DFT results

We ran r²SCAN+rVV10 on rev-vdW-DF2 geometries on an ordered monolayer of the carboxylic acid C7H6O2 (R-COOH → RCOO* + ½ H2, R = phenyl) on (110) face of bare molybdenum (molecules packed at 4.09 per nm², 2 to a cell) (remark: not checked against measurements; a carboxylate has bent over, and binds through its carbon too) and found that its reaction energy per molecule relative to the uncoated surface and gas-phase molecules (negative = favorable) is -2.75 eV.